[r²SCAN+rVV10] single Mo adatom on a single pseudomorphic layer of Co on Cu(100) (remark: not checked against measurements; the adatom is metastable, as it's lower once it enters or rearranges the surface; the added element's arrangement is assumed): hopping barrier along the easiest diffusion direction = 0.539 eV, energy barrier for the exchange mechanism with a surface atom = 0.902 eV